Simulation summary

formula, space group, method, result
CdZnVO₄, P4₃22, PBE+U, net spin moment 0.14 μB per atom
VNi9Ga2, P4/mmm, PBE, E_form -0.30 eV atom⁻¹
Li₈SiO₆, P6₃cm, HSE06@PBE, "computed direct gap Eg,dir 6.361 eV"
Pb3S2Se, P-3m1, HSE06@PBE, "computed direct gap Eg,dir 0.603 eV"